[r2SCAN meta-GGA] amorphous InGaZnO4 of low density (5.24 g/cm³), In atom (bonded to 5 O; 2.71 Å from the defect) at interstitial H (charge -1; as a hydroxyl; nearest metals Zn at 2.5 Å, In at 2.7 Å, In at 2.7 Å, Zn at 3.1 Å and In at 3.3 Å) (remark: such values missed their lab check, which had only other elements; a learned potential made the glass; it may ionize in a larger cell; metals trap two of the electrons, and in HSE06 such forms are almost never as stable as charge +1; includes a lasting rearrangement of the glass; the sign means little, as η is near 1): C_Q (e²qQ/h) of ¹¹⁵In = -243 MHz, EFG tensor asymmetry = 0.95
[rev-vdW-DF2//r2SCAN+rVV10] α-cristobalite SiO2(101) with 4.9 single silanols per nm², reaction O-SiH2I* + NH2 → O-SiHI* + NH3 (hydrogen abstraction by a radical; following O-H* + SiH2I2 → O-SiH2I* + HI; the grafted Si is bonded to one O of the surface), 1.63 nm² cell (remark: not checked against measurements; no other adsorption site was searched): binding energy of the reactant to the surface (negative if bound) = -0.60 eV
[LAK on r2SCAN geometries] amorphous oxide of In and Zn in the atomic ratio 1:3, Zn atom (bonded to 4 O; 3.35 Å from the defect) (the lower in coupling of 2 such) at an O vacancy holding one H (charge +1; as H on metal; the missing O was bonded to 4 Zn; nearest metals Zn at 1.7 Å, Zn at 2.0 Å, Zn at 2.4 Å, Zn at 2.6 Å and Zn at 3.4 Å) (remark: such values missed their lab check; a learned potential made the glass; includes a lasting rearrangement of the glass): zinc-67 quadrupolar coupling C_Q = 12.3 MHz
[harmonic transition-state theory on r2SCAN+rVV10//rev-vdW-DF2] the reaction cyclo[C(C(C)(CH3))CHCHC(CO)CHCH]* + O* → cyclo[C(C(C)(CH2))CHCHC(CO)CHCH]* + OH* on Ru(10-11) (remark: the same calculation in rev-vdW-DF2 missed its lab check on barriers): log10 of the forward rate constant in site⁻¹ s⁻¹ at 200 °C and unit coverages = 0.6, log10 of the forward rate constant in site⁻¹ s⁻¹ at 300 °C and unit coverages = 2.8, log10 of the forward rate constant in site⁻¹ s⁻¹ at 400 °C and unit coverages = 4.3, log₁₀(k_−1/s⁻¹), reverse step, per site with θ = 1 for each reacting adsorbate, T = 300 °C = 3.7
[transition-state theory on optB88-vdW//r2SCAN+rVV10] TiN(100) (clean surface), reaction [C2H3O2]* + Hf(NMe2)4 → NMe2* + [C2H3O2]Hf(NMe2)3* (Hf(NMe2)4 = tetrakis(dimethylamido)hafnium) at a full inhibitor layer of acetic acid (bound by AcOH → C2H3O2* + ½ H2; 5.6 per nm²), less one molecule per cell,, in-plane cell area 1.78 nm², pressure of the gas 10 Pa (remark: not checked against measurements; its electronic state is in doubt; with estimated vibrations): Arrhenius parameter Ea for the rate constant from the adsorbed state at 250 °C = 1.00 eV, base-10 logarithm of the unimolecular rate constant from the adsorbed state in s⁻¹ at 250 °C = -1.8, log10(forward TOF / s⁻¹) at 250 °C, without the back reaction = -4.4
[r2SCAN meta-GGA] alpha-Al2O3 (R-3c), La on Al's site next to interstitial H, charge -1, C1 symmetry, local vibrational mode: the 2nd highest of 3: harmonic vibrational frequency = 1459 cm-1, ω_harm (80-site cell, 1 k-point) = 1462 cm-1, harmonic vibrational frequency of the deuterated defect (H → D) = 1061 cm-1
[G₀W₀@r2SCAN + r2SCAN relaxation energies] t-hafnium oxide, Nb dopant on a Hf site (Nb(Hf)) (remark: less sure for a partly filled d or f shell; the host's gap may be too narrow; not converged with the cell's size; not checked against measurements): (+/0) defect level above the top of the valence band = 4.17 eV
[r2SCAN on r2SCAN+rVV10 geometries] bare Ir(111), Cl atom (bonded to Mo) of intact adsorbed MoCl5, coverage 0.98 per nm² (remark: may be in another magnetic state): atoms-in-molecules (AIM) charge on Cl in the ground state = -0.48 e
[ωB97M-V/SMD//B3LYP-D4 with no outer waters] aqueous ligand exchange reaction [SiO2(OH)2]²⁻ + HF → [SiO2F(OH)]²⁻ + H2O (remark: not checked against measurements, and ωB97M-V/SMD's mean absolute error on binding constants is 8.1 log units): log Keq at 25 °C = 10.4, standard Gibbs energy of reaction (ΔrG°) at 25 °C = -59.3 kJ mol⁻¹
[LAK ΔSCF on r2SCAN geometries] a-In–Ga–Zn–O with cation ratio In:Ga:Zn = 1:3:6, O atom (neighbours Ga at 1.87 Å (which has 4 O), Ga at 1.88 Å (4 O), Zn at 2.07 Å (4 O); 3.44 Å from the defect) at interstitial H (charge -1; as H on metal; nearest metals Zn at 1.6 Å, Ga at 2.4 Å, Zn at 2.8 Å, Zn at 2.9 Å and Zn at 3.0 Å) (remark: not checked against measurements; a learned potential made the glass; usually not the lowest form at this charge; without the cell's charged background, about 0.2 eV higher per unit of positive charge): ΔBE(O 1s) relative to the O mean in the defect-free film = 0.41 eV
[RPBE//rev-vdW-DF2] surface reaction Al(CH3CH(CH2)CH3)3Cl(ads) → Al(CH3CH(CH2)CH3)3(ads) + Cl(ads) on θ-CuAl2(001) with Al termination (remark: this method puts whole depositions too far uphill): reaction energy at infinite separation of the adsorbed species = 0.13 eV
[HSE06-D3(BJ)//r2SCAN+rVV10] otherwise H-covered Si(110), reaction H2S(g) → SH* + H* (dissociative adsorption) at two bonded surface atoms (bare Si and bare Si), 1.25 nm² cell (remark: not checked against measurements): E_ads of the unreacted molecule (negative = bound) = -0.96 eV, reaction energy ΔE, separated reactants → product = -2.79 eV
[HSE06 hybrid DFT] an O vacancy near the interface of amorphous Al2O3 on amorphous In3GaZn2O8, 2.1 Å into the amorphous Al2O3 from interface 2, at a site bonded to 2 Al, Fermi level at the VBM of amorphous In3GaZn2O8, against O2 molecules (remark: one site in one model; not converged with the cell's size; a lower structure may be missing; not checked against measurements): E_form(q = +2) = -0.61 eV
[LDA on rescaled PBEsol geometries] molybdenum disilicide, ledge along [001] on the (110)-oriented surface, C11b structure, unreconstructed, one layer high, from the vicinal (210) surface with terraces 6.8 Å wide (remark: such dipoles came out smaller than the few measured ones): step dipole per period along the edge (positive values lower the work function) = -0.571 D
[HSE06 on r2SCAN+rVV10 geometries] nonpolar orthorhombic Pbcn polymorph of ZrO2 in which Sc occupies 6.25% of the metal positions and F occupies 3.12% of the anion positions, fully relaxed, single Zr30Sc2O62F2 SQS (remark: not checked against measurements): highest occupied state relative to that of the ferroelectric Pca2_1 phase (anion alignment) = -0.32 eV, conduction band edge relative to that of the polar Pca21 phase, with levels aligned at the anions = 0.31 eV
[detailed balance with unit sticking on r2SCAN+rVV10//rev-vdW-DF2] Al(2,4-pentanedionato)(CH3)2 adsorbed on the (321) face of Mo, acac: acetylacetonate (remark: the same calculation in rev-vdW-DF2 missed its lab check on binding energies; some starts fell apart, so it may be short-lived): log10 of the desorption rate constant in s⁻¹ at 200 °C = -23.6, log10 of the desorption rate constant in s⁻¹ at 300 °C = -16.0, log10 of the desorption rate constant in s⁻¹ at 400 °C = -10.6